First-principles data

ordered CdS0.25Se0.5Te0.25 (C2/m) by DFT-PBEsol => E_form -0.43 eV per atom
HfZr4Ga intermetallic (P4/mmm) by DFT-HSE06 (remark: doubtful: it includes the strain energy of another functional's geometry) => E_form -0.14 eV per atom
WC-type niobium(III) nitride by DFT-r2SCAN => E_form -1.33 eV per atom; vs measured: NbN (phase not stated): formation enthalpy = -236.4 kJ/mol (298.15 K)
BaSrB2Se5 (P1) by r²SCAN+D4 (remark: doubtful: it includes the strain energy of another functional's geometry) => E_form -1.10 eV per atom
dipotassium cyanamide (C2/m) by DFT-PBEsol => E_form -0.53 eV per atom
Sc2InBN4 (Pm) by MS2 (remark: doubtful: it includes the strain energy of another functional's geometry) => E_form -0.82 eV per atom
HfNbPtS6 (hafnium niobium platinum sulfide) (P3m1) by BEEF-vdW => E_form -1.01 eV per atom
LiFeZrSnO6 (R3) by DFT-HSE06 (remark: not the ground state) => E_form -2.24 eV per atom
CaGaIn5 intermetallic (P4/mmm) by MS1 (remark: doubtful: it includes the strain energy of another functional's geometry) => E_form -0.20 eV per atom
IrPdGe (P-62m) by DFT-HSE06 => E_form -0.40 eV per atom
ScPtCoIn (F-43m) by DFT (LDA) => E_form -0.63 eV per atom
BaSrZnGe (barium strontium zinc germanide) (R3m) by DFT-HSE06 (remark: doubtful: it includes the strain energy of another functional's geometry) => E_form -0.43 eV per atom